Within r2SCAN+rVV10 with HSE06 band edges, the cubic Rb2PtCl6(110)/NaCl-type TmN(100) interface (remark: 4f levels left out) is found to have a VBO (film − the substrate) of -2.33 eV and a CBO (film − the substrate) of -0.247 eV.

the Pna2<sub>1</sub> ZnGeN<sub>2</sub>(010)/F-43m ZnSe(110) heterojunction was studied in r2SCAN+rVV10 with HSE06 band edges, where its VBO (film − the substrate) equals -0.793 eV and its CBO (film − the substrate) equals 0.129 eV.

the P-4m2 InGaP<sub>2</sub>(112) [zincblende (110)]/R-3m RbLaSe<sub>2</sub>(10-14) heterojunction was studied in r2SCAN+rVV10 with HSE06 band edges, where its VBO (film − the substrate) equals 0.676 eV and its CBO (film − the substrate) equals -0.414 eV.

Within r2SCAN+rVV10 with HSE06 band edges, the R-3c CaCO<sub>3</sub>(10-14)/R-3c AlF<sub>3</sub>(0001) heterojunction is found to have a VBO (film − the substrate) of 4.98 eV and a CBO (film − the substrate) of 1.36 eV.